First-principles data

Task: estimate the r2SCAN+rVV10 and r2SCAN result for Sr3CaTe4 (Cmmm).
Answer: strongest infrared line 131 cm-1, strongest infrared line's intensity 365 km/mol, total infrared intensity 1480 km/mol and highest polar longitudinal frequency 195 cm-1

Task: estimate the r2SCAN+U and HSE06 result for TiCrZnS₄ (Imma).
Answer: strongest infrared line 293 cm-1, strongest infrared line's intensity 557 km/mol, total infrared intensity 2619 km/mol and highest polar longitudinal frequency 409 cm-1

Task: estimate the r2SCAN+U and HSE06 result for Cr₂MgO₆ (Amm2).
Answer: strongest infrared line 550 cm-1, strongest infrared line's intensity 2458 km/mol, total infrared intensity 5900 km/mol and highest polar longitudinal frequency 1115 cm-1

Task: estimate the r2SCAN+rVV10 and r2SCAN result for BiAuCaBa (F-43m).
Answer: strongest infrared line 101 cm-1, strongest infrared line's intensity 732 km/mol, total infrared intensity 1080 km/mol and highest polar longitudinal frequency 143 cm-1

Task: estimate the r2SCAN+rVV10 and HSE06 result for tolbachite (CuCl2) (C2/m).
Answer: strongest infrared line 282 cm-1, strongest infrared line's intensity 166 km/mol, total infrared intensity 259 km/mol and highest polar longitudinal frequency 327 cm-1

Q: What does DFT-r2SCAN give for Li4Be3(PO4)3Br (P-43n)?
A: The strongest infrared line is 1034 cm-1, the strongest infrared line's intensity is 5071 km/mol, the total infrared intensity is 15731 km/mol and the highest polar longitudinal frequency is 1153 cm-1.

Q: What does DFT-r2SCAN give for Ruddlesden-Popper Sr2ZrO4 (I4/mmm)?
A: The strongest infrared line is 593 cm-1, the strongest infrared line's intensity is 2148 km/mol, the total infrared intensity is 7372 km/mol and the highest polar longitudinal frequency is 738 cm-1.

Task: estimate the DFT-r2SCAN result for Bi₂Se₃O₁₀ (C2/c).
Answer: strongest infrared line 711 cm-1, strongest infrared line's intensity 2476 km/mol, total infrared intensity 11469 km/mol and highest polar longitudinal frequency 914 cm-1

Task: estimate the r2SCAN+rVV10 and r2SCAN result for VBaCsS₄ (Pnma).
Answer: strongest infrared line 491 cm-1, strongest infrared line's intensity 461 km/mol, total infrared intensity 1618 km/mol and highest polar longitudinal frequency 530 cm-1

Q: What does DFT-r2SCAN give for MgSr₂S₃ (Pnma)?
A: The strongest infrared line is 337 cm-1, the strongest infrared line's intensity is 335 km/mol, the total infrared intensity is 2209 km/mol and the highest polar longitudinal frequency is 405 cm-1.

Q: What does DFT-r2SCAN give for CdMgSi₂As₄ (I-4)?
A: The strongest infrared line is 390 cm-1, the strongest infrared line's intensity is 925 km/mol, the total infrared intensity is 2181 km/mol and the highest polar longitudinal frequency is 407 cm-1.

Task: estimate the r2SCAN+rVV10 and r2SCAN result for YTlSe₂ (R-3m).
Answer: strongest infrared line 150 cm-1, strongest infrared line's intensity 784 km/mol, total infrared intensity 1165 km/mol and highest polar longitudinal frequency 232 cm-1